{"compound": "orthorhombic Ba2CuSn3(111) slab", "space_group": "Fmmm, No. 69", "method": "r²SCAN", "remark": "on (111), next to Ba and Cu", "activation barrier Ea for H2(ads) dissociation calculated with the r2SCAN functional [eV]": 0.18, "activation barrier Ea for dissociative adsorption of H2(g) calculated with the r2SCAN functional [eV]": 0.05, "TS energy for H2 bond scission calculated with the r2SCAN meta-GGA [eV]": 0.05}